DFT results

crystal; symmetry; theory; ρ [g/cm³]; signed distance to the hull of all other phases (positive above) [meV atom⁻¹]
P2Cl4; P-1; rev-vdW-DF2; 2.07; 40